Simulation summary

Compound & Space group & Theory & Fermi-level band narrowing in r2SCAN-based single-shot GW [%] & r2SCAN+G0W0 occupied QP bandwidth [eV] & Quasiparticle residue Z$_F$ at the Fermi surface in G₀W₀ starting from r2SCAN \\
\hline
Ge$_2$OF$_5$ & C2 & G₀W₀@r2SCAN & 0.00 & 2.38 & 0.60 \\
K2SnNb3O9 & Pmm2 & G₀W₀@r2SCAN & 5 & 0.55 & 0.63 \\
Ba2 Bi1 Hf1 O6 & Fm3̄m, No. 225 & G₀W₀@r2SCAN & -5 & 0.98 & 0.58 \\
Sr$_2$AlWO$_6$ (strontium aluminum tungsten oxide) & Fm$\bar{3}$m & G₀W₀@r2SCAN & 15 & 0.47 & 0.48 \\